DFT results

Formula  Symmetry  Case  Method  Remark  Result
Mg₂O₄Si  Fddd, no. 70  (010) slab, 9.3 Å thick layer  r²SCAN+D3(BJ)  -  γ_surf 1.16 J m-2
AsNiPZr₂  P6₃/mmc, no. 194  (112̄0) slab, 5.7 Å thick layer  r²SCAN  -  mean nearest-neighbor separation 2.458 angstrom; vertical distance between the film's topmost and bottommost nuclei 4.258 angstrom; minimum interatomic distance 2.175 angstrom
AlLa₃MnS₇  P6₃, no. 173  Zn_Mn defect, substitution level 1/4  GGA-PBEsol  not the ground state  net spin magnetization integrated over the cell 15 μB; largest atomic spin magnetic moment 4.172 μB
TaPt5  -  (110) film, about 14 Å thick ({311} on the underlying cubic axes)  GGA-PBEsol  -  lattice parameter along the a axis 4.864 angstrom; cell parameter along the b axis 5.589 angstrom; mean nearest-neighbor separation 2.690 angstrom; thickness between the outermost atoms 12.76 angstrom